Calculations on *SiCl2CH3 → *CH3 + *SiCl2 on the Si-terminated (111) facet of CoSi2 with harmonic transition-state theory on RPBE//rev-vdW-DF2 yield a log10 of the rate constant of the forward reaction in s⁻¹ at 200 °C of 3.1, a log10 of the rate constant of the forward reaction in s⁻¹ at 300 °C of 4.7, a log10 of the rate constant of the forward reaction in s⁻¹ at 400 °C of 5.8 and a log10 of the reverse reaction rate per site in s⁻¹ at unit coverages and 300 °C of 5.3.
Calculations on the antiphase boundary on (110) in ZnSe [#216] (after in-plane rigid-body translation from the ideal structure, 3% tensile strain normal to the plane, including work against the constant stress, fault spacing 31 Å) with r²SCAN (remark: not checked against measurements) yield a calculated decrease in band gap of 1.002 eV, a valence band edge shift with respect to the perfect crystal of 0.605 eV and an E_CBM − E_CBM(perfect crystal) of -0.397 eV.
Calculations on O2 adsorbed on the clean m-ZrO2(-111) surface (adsorbed as the whole molecule, 0.75 per square nanometre) with RPBE-D3//r²SCAN+rVV10 (remark: not checked against measurements) yield an adsorption energy (negative if bound) of -0.09 eV.
With LAK on r²SCAN geometries, we obtain for an O atom (neighbours Zn at 1.87 Å (which has 3 O), Ga at 1.88 Å (5 O), Zn at 2.09 Å (4 O), In at 2.36 Å (6 O); 2.41 Å from the defect) at an O vacancy (charge +2; the missing O was bonded to 1 Ga and 3 Zn; nearest metals Zn at 2.2 Å, Zn at 2.4 Å, Ga at 2.7 Å, Zn at 2.9 Å and In at 3.5 Å) in amorphous In-Ga-Zn oxide (In:Ga:Zn = 1:2:1) (remark: such values missed their lab check; a learned potential made the glass; the sign means little, as η is near 1) a ¹⁷O NMR quadrupolar coupling parameter C_Q of -3.13 MHz and a quadrupolar asymmetry of 0.94.
With transition-state theory on CCSD(T)//PBE0-D3(BJ), we obtain for the gas-phase reaction MoO2F2 + NH3 → MoO2F(NH2) + HF (remark: not checked against measurements; the barrier from the reactants' complex may be much higher) a log10 of the pseudo-first-order rate constant in s⁻¹ at 100 Pa of co-reactant and 200 °C of -1.4, a log10 of the pseudo-first-order rate constant in s⁻¹ at 100 Pa of co-reactant and 300 °C of -0.7 and a log10 of the pseudo-first-order rate constant in s⁻¹ at 100 Pa of co-reactant and 400 °C of -0.2.
Calculations on Au_3 cluster adsorbed on Al(111) (unreacted with the surface) with r²SCAN+rVV10 (remark: this method missed its lab check) yield an energy of the heaped or upright form less the flat-lying form of 1.04 eV.
Calculations on H trapped at a vacancy of Al in TiAl3 [#139] (energetically preferred site on the aluminum sublattice, hydrogen adjacent to 2 Ti and 2 Al) with r²SCAN yield a minimum H-Ti distance of 1.97 Å, a minimum H-Al distance of 2.03 Å and a distance from H to the nearest ideal Al lattice site (vacant) of 1.19 Å.
With LC-ωPBE-D3(BJ)/SMD//B3LYP-D4, we obtain for the aqueous cleavage of the Si-O bond of Si(OSiH3)2F-OSiH3 (a cluster model of SiO2) by H2O2 (keeping its O-O bond) (3 further explicit waters, etchant at 1 mol/L, associative path) (remark: this method missed its lab check) a ΔG(separated reactants → reactant complex) at 25 °C of 34.4 kJ mol⁻¹, a relative free energy ΔG of the adduct IM1 at 25 °C (separated reactants taken as zero) of 59.5 kJ mol⁻¹, a ΔG of TS2 vs. separated reactants (H transfer, 25 °C) of 76.7 kJ mol⁻¹, a G(INT2, adduct) − G(separated reactants) at 25 °C of 76.9 kJ mol⁻¹, a relative Gibbs energy of TS3 (Si-O scission, 25 °C, separated reactants = 0) of 86.6 kJ mol⁻¹ and a Gibbs free energy of the product complex relative to the separated reactants at 25 °C of 63.2 kJ mol⁻¹.
Calculations on initially clean InP(110) after adsorption of 16.3 H atoms per nm² (cell area 1.47 nm²) with r²SCAN+rVV10 (remark: a rebuilt layer, which a real surface needn't reach; from a provisional projection) yield an average H–P ICOHP of added H bonded to 1 P of -6.59 eV and a mean H-P bond order (ICOBI) for added H bonded to 1 P of 0.96.
With transition-state theory on HSE06-D3(BJ)//r²SCAN+rVV10, we obtain for HfCl4 adsorbed on amorphous InGaZnO4 with 6.9 OH per nm² (1.16 nm² cell) (remark: not checked against measurements; includes a rearrangement of the surface; one patch of a glass that a learned potential made; the adsorbed molecule has a nearly broken bond; the slab has a lower form) an Arrhenius activation energy of molecular desorption at 250 °C of 3.33 eV, a log10 of the molecular desorption rate constant in s⁻¹ at 150 °C of -21.0, a log10 of the molecular desorption rate constant in s⁻¹ at 250 °C of -13.4, a log10 of the molecular desorption rate constant in s⁻¹ at 350 °C of -8.3 and a log10 of the molecular desorption rate constant in s⁻¹ at 450 °C of -4.6.
With r²SCAN+rVV10 with HSE06 band edges, we obtain for phosphorus incorporated on the nitrogen sublattice in hexagonal BN (μi = μi(pure element) for every species) (remark: not converged with the cell's size; not checked against measurements) a defect formation energy with EF halfway between the VBM and CBM of 5.46 eV and a favoured charge state with the Fermi energy at the middle of the band gap of 0.00 e.
Calculations on L10 CuAu [#123] (r2SCAN-relaxed structure) with LAK + Boltzmann transport with a constant mean free path (remark: the same calculation in r2SCAN missed its lab check; the lattice has imaginary phonons at 295 K in one or more functionals) yield an apparent charge-carrier density from the modulus of the mean Hall constant at 295 K of 10.6 ×10²² cm⁻³ and a Hall mobility at 295 K divided by the mean free path in nm of 0.752 cm² V⁻¹ s⁻¹.
With PBE0-D3(BJ)/SMD//B3LYP-D4, we obtain for Si–O bond cleavage at SiF2-O in the SiF2O(SiH2O)2 ring (a cluster model of strained SiO2) by H3PO4 in aqueous solution (associative alternative to the lowest reaction path identified, at 1 M etchant with 3 more explicit waters) (remark: this method missed its lab check) a Gibbs free energy barrier at 25 °C (largest rise from the reactants or any preceding minimum) of 42.4 kJ mol⁻¹.
Calculations on the polar dissociation of an isolated C2F3 molecule to CF2C⁺ and F⁻ by electron impact (parent molecule: trifluorovinyl radical) with r²SCAN-D4//ωB97X-D3(BJ) (remark: not checked against measurements) yield a 0 K thermochemical limit for the reaction of 12.21 eV.
Calculations on the etch step (*N)2(*NH)Si(OH) + HF(g) + H2O(g) → (*N)2SiF(OH)···*NH2 + H2O(g) (HF adding across the Si-N back bond (to *NH), with H2O as the proton's relay) on β-Si3N4(0001) with 6.0 NH2 and 6.0 NH per nm² (1.50 nm² cell) with HSE06-D3(BJ)//r²SCAN+rVV10 with a ωB97M-V cluster correction (remark: not checked against measurements; a better way to the gas may need less) yield an E_des of the gaseous product of 0.67 eV.
With r²SCAN (VASP), we obtain for Se on Ge's site at the coherent twin boundary on (111) in Ge [#227] (q = 0, with respect to the same defect in the bulk) (remark: not checked against measurements) a site energy ΔE in a hexagonal (ABA) stacking environment, 1.2 Å from the central plane of the planar defect of -0.099 eV, a site energy ΔE in a cubic (ABC) stacking environment, 2.1 Å from the central plane of the planar defect of -0.195 eV, a site energy ΔE in a cubic (ABC) stacking environment, 4.5 Å from the central plane of the planar defect of 0.033 eV and a site energy ΔE in a cubic (ABC) stacking environment, 5.3 Å from the central plane of the planar defect of 0.015 eV.